Calculated properties

rhombohedral Mg$_3$Hg$_4$Se$_2$Te$_5$ [R3m, no. 160] (ε = +1.6% along [0001], all other strain components zero) was studied in r2SCAN (remark: doubtful: the gap is so narrow that the bands may be crossed or inverted), where its computed electronic band gap equals 0.13 eV. Co3Ni7 [Amm2] was studied in r2SCAN, where its net magnetization equals 1.04 Bohr magnetons per atom.